Computed values

compound & space group & system & method & remark & result \\
\hline
amorphous InGaZnO4 & - & O atom (bonded to 2 Ga and 1 Zn; 3.00 Å from the defect) at an O vacancy (charge 0; the missing O was bonded to 1 In, 1 Ga and 2 Zn; nearest metals Ga at 1.5 Å, Zn at 1.7 Å, In at 2.3 Å, Zn at 2.6 Å and Zn at 3.3 Å) & r²SCAN & not checked against measurements; a learned potential made the glass; with the core hole its sign may differ & O 1s binding energy shift in the initial-state approximation, relative to the O mean in the pristine film -0.11 eV; initial-state oxygen 1s core-electron binding energy minus that of the same atom without the defect -0.23 eV \\
low-cristobalite SiO$_{2}$(101) (NH$_{2}$ coverage: 4.9 nm⁻²) & - & band of the C-H stretch of CH3 bonded to N (the lower in wavenumber of 2 such; one mode per cell) at the reacting site after the step N-H* + Hf(NEtMe)4 → N-Hf(NEtMe)3* + HNEtMe, cell area 1.6 nm² & rev-vdW-DF2 & not checked against measurements; one of several forms of this termination; the product may have lower forms & infrared intensity I$_{⊥}$ (per cell, field perpendicular to the surface plane) 79 km/mol \\
HfO2 & P42/nmc & N on O's site & HSE & a further charge may be stable; not checked against measurements & highest stable defect charge state 5 e; minimum stable charge q$_{min}$ -1 e \\
Ti at the (21$\bar{3}$1) twin boundary in hcp Ru & - & solute coverage of one atom per 0.93 nm² & GGA-PBEsol & only its sign in r2SCAN was checked against measurements & Rice-Wang ΔW$_{sep}$ per solute, most favorable free-surface site on either side of the fracture (< 0 embrittling) -0.54 eV \\